According to r2SCAN on HSE06 geometries, the H–Al complex (H_i–Al_Zr) in HfO4Zr (Pc, no. 7) (polar orthorhombic phase, Hf and Zr in alternate (001) planes, charge -1, spin 1/2, about C1 symmetry, nucleus: Hf with 7 O at 2.06 to 2.24 Å, 3.45 Å from the atom with the most spin) (remark: this charge is never the stable one) has a local spin population from Voronoi analysis of 0.018 electrons.

According to HSE06 on r2SCAN+rVV10 geometries, polar orthorhombic (Pca21) HfO2 with Y on 6.25% of the cation sites and Ta on 6.25% of the cation sites ((001) film at +2% biaxial strain, one quasi-random Hf28Y2Ta2O64 cell, lowest unconstrained path found for polarization reversal in 32 formula units) (remark: not checked against measurements; the path passes a structure below both polar states; its saddle is one of uniform reversal) has a ferroelectric switching barrier of 3.6 meV per formula unit.

According to rev-vdW-DF2, solid Dy(bipy)(hfac)3 (molecular crystal, P21/c, Z = 8 (primitive cell), ordered model of the disordered structure) has a crystal density of 2.088 g/cm^3 and a lattice constant along the unique axis of 18.721 angstrom.

According to LAK on r2SCAN geometries, an In atom (bonded to 6 O; 2.37 Å from the defect) at an O vacancy (charge +2; the missing O was bonded to 2 In and 1 Zn; nearest metals In at 1.7 Å, In at 2.4 Å, Zn at 2.8 Å, Ga at 3.1 Å and Zn at 3.5 Å) in amorphous 2:1:2 indium-gallium-zinc oxide (remark: such values missed their lab check, which had only other elements; a learned potential made the glass) has a quadrupole coupling constant C_Q of ¹¹⁵In of -216 MHz.